gas-phase dissociative ionization e⁻ + Al(OEt)3 → Al(OEt)2⁺ (rearranged) + OEt + 2 e⁻ by PBE0-D3(BJ)//ωB97X-D3(BJ) (remark: not checked against measurements; a structure keeps a stray imaginary mode) -> thermochemical reaction threshold ΔE(0 K) 11.27 eV
the reaction Me-amd* + CH3CH2OH* → HMe-amd* + CH3CH2O* on Ru(0001), HMe-amd: N,N'-dimethylacetamidine, Me-amd: N,N'-dimethylacetamidinate by RPBE//rev-vdW-DF2 (remark: not checked against measurements) -> ΔE of reaction with adsorbates at infinite separation -0.11 eV
SiH4 adsorbed on Ge(100)-(2×1), with one OH and one H on each dimer, and every OH on the same side of the row, coverage 0.78 per nm², intact by RPA@PBEsol//r2SCAN+rVV10 (remark: not checked against measurements) -> adsorption energy, defined as E(adsorbate/surface) − E(surface) − E(free adsorbate) -0.23 eV
clean (001)-oriented C54 TiSi2 surface, Si atom (in H7NSi3; bonded to 3 H and N, and to Ti of the surface) of reacted trisilylamine (split into H8NSi3 (on Si and Ti) and H (on Si and Ti)), coverage 0.64 per nm² by RPBE ΔSCF on r2SCAN+rVV10 geometries (remark: its lab check passed, but had no case like this; the thin slab distorts; the surface is metastable, as it has a lower form; other products may be lower) -> Si 2p3/2 core-level binding energy relative to EF (calibrated against one experimental peak) 101.25 eV, ΔBE(Si 2p3/2) vs. the substrate peak 2.17 eV
freestanding (101)-oriented tetragonal ZrO2 (P42/nmc) thin film with a thickness of 5 cation layers, indexed on a 3.6 × 3.6 × 5.2 Å cell, bare by r2SCAN+rVV10 (remark: not checked against measurements) -> mean cation q_Bader (cation layer 1 from the surface, two-face average) 2.67 e, mean cation q_Bader (cation layer 2 from the surface, two-face average) 2.69 e, mean cation q_Bader (cation layer 3 from the surface, two-face average) 2.69 e
one Co atom on suspended single-layer 1H-MoSe2 containing one Mo vacancy by RPBE on r2SCAN+rVV10 geometries (remark: the same calculation in r2SCAN+rVV10 missed its lab check) -> binding strength at the deepest site, measured from the isolated atom (positive if bound) 6.90 eV, lowest-energy-site energy with respect to an adatom on the pristine monolayer -5.32 eV
CH2CHCH(a) → CHCHCH(a) + H(a) on CoAl(110)-Al/Co by RPBE//rev-vdW-DF2 -> reaction barrier measured from the adsorbed reactant 0.54 eV
reaction IrCp(CO)2(g) + 5 O2(g) → Ir(s) + 5 CO2(g) + 2 CO(g) + 5/2 H2(g) by ωB97M-V with measured sublimation enthalpies (remark: this method missed its lab check) -> 298 K reaction enthalpy -20.49 eV
amorphous HfO2 with 6.7 F per nm², reaction Hf* + 4 F* + 2 HI(g) → Hf vacancy + HfF2I2(g) + 2 HF(g) at a top Hf atom (originally bonded to 5 F and 1 O), 1.19 nm² cell by HSE06-D3(BJ)//r2SCAN+rVV10 (remark: r2SCAN+rVV10 missed its lab check on which materials etch; one patch of a glass that a learned potential made; the surface is metastable, as it has a lower form) -> net reaction energy per atom removed 4.43 eV
gas-phase reaction Al(CH3CH(CH3)O)(CH3)2 + Si(NH2)4 → Al(CH3CH(CH3)O)(CH3)(NH2) + Si(CH3)(NH2)3, second reactant: a molecular model of an amino group; surface modeled: silicon nitride by ωB97M-V//ωB97X-D3(BJ) (remark: not checked against measurements; the pair has a much lower bound form, so the molecule may stay on the site instead) -> enthalpy of reaction at 298 K -19.5 kJ mol⁻¹, reaction Gibbs free energy (T = 100 °C, p = 1 bar) -19.2 kJ mol⁻¹, reaction Gibbs free energy (T = 200 °C, p = 1 bar) -19.5 kJ mol⁻¹, reaction Gibbs free energy (T = 300 °C, p = 1 bar) -19.8 kJ mol⁻¹, reaction Gibbs free energy (T = 400 °C, p = 1 bar) -20.3 kJ mol⁻¹
isolated Ru adatom on Cu(111) covered with 0.25 ML of O by transition-state theory on RPBE with r2SCAN+rVV10's prefactor (remark: not checked against measurements; the adatom is metastable, as it's lower once it enters or rearranges the surface; the added element's arrangement is assumed) -> surface-diffusion hop rate per path, lowest-barrier direction, 25 °C 1.1e+08 s⁻¹, surface-diffusion hop rate per path, lowest-barrier direction, 100 °C 1.1e+09 s⁻¹, surface-diffusion hop rate per path, lowest-barrier direction, 250 °C 1.6e+10 s⁻¹, surface-diffusion hop rate per path, lowest-barrier direction, 400 °C 7.1e+10 s⁻¹
tetragonal (P42/nmc) ZrO2 with Al on 3.12% of the cation sites, Y on 3.12% of the cation sites and compensating vacancies on 1.56% of the O sites, stress-free, one quasi-random Zr30AlYO63 cell by GGA-PBEsol (remark: the same calculation in r2SCAN+rVV10 missed its lab check) -> ΔE vs. Pca2_1 -6.1 meV per formula unit